First-principles data

[phonons alone in r2SCAN, at 300 K] Ni2LaSi2 (space group I4/mmm, #139): electronic mean free path ℓ at T = 300 K calculated with r²SCAN = 5.3 nm
[r2SCAN meta-GGA] AuLaPbF8 (space group I-4, #82): average volume per atom = 21.2 Å^3/atom
[r2SCAN meta-GGA] berlinite (AlPO4) (space group P3121): phonon thermal conductivity κph in the direction where it is highest, from the Boltzmann equation with r2SCAN at 300 K = 4.91 W/mK, thermal-conductivity-weighted median phonon mean free path at 300 K from r2SCAN BTE calculations = 7.9 nm, isotope-pure κph at T = 300 K, averaged over directions (BTE, r2SCAN) = 3.33 W/mK, four-phonon scattering rate of heat-carrying phonons normalized to their total rate at 300 K (Boltzmann equation, r2SCAN functional) = 37 %
[r2SCAN meta-GGA] MgRb2SiO4 (space group I-4, #82): formation energy = -2.64 eV per atom
[r2SCAN with independent particles and optB86b-vdW's gap] GeAs4Te7 (space group P-3m1): IPA optical dielectric constant = 85.24, polarization anisotropy of the absorption onset = 0.00 eV
[GGA-PBEsol] PdCs2H2 (space group I4/mmm, #139): dominant Raman peak position (shifts > 50 cm⁻¹) = 84 1/cm, absolute Raman efficiency of the dominant line at wavenumbers greater than 50 cm⁻¹ = 880.5 10⁻⁹ per cm and steradian, Raman efficiency summed over all non-longitudinal modes above 50 cm⁻¹ = 1511.2 10⁻⁹ per cm and steradian, contribution of the strongest Raman mode to the total peak area above 50 cm⁻¹ (without longitudinal optical modes) = 58 %, maximum phonon frequency ω_max at the Gamma point (no NAC) = 1698 1/cm
[r2SCAN+rVV10] HfHCl (space group R-3m, #166): average volume per atom = 14.5 Å^3/atom
[r2SCAN meta-GGA] cubic perovskite MgCsCl3: formation energy = -2.25 eV per atom
[HSE06 hybrid DFT] Li5CdO3 (space group P2/c): formation energy = -1.65 eV per atom
[r2SCAN+rVV10] NaLiTiS3 (space group Cm): total magnetic moment per atom = 0.00 μB per atom
[DD-r2SCANH with spin-orbit coupling] Pb2BrCl3 (space group P2_1/m, #11): calculated VBM–CBM gap = 4.50 eV
[r2SCAN meta-GGA] Sr3GeS4 (space group R3m, #160): conduction-band density of states effective mass = 0.31 m_e, electron effective mass in the lightest direction = 0.25 m_e, electron effective mass in the heaviest direction = 0.38 m_e, splitting between the lowest and next conduction bands at the conduction band minimum = 0.73 eV, hole DOS mass = 0.42 m_e, hole effective mass in the lightest direction = 0.34 m_e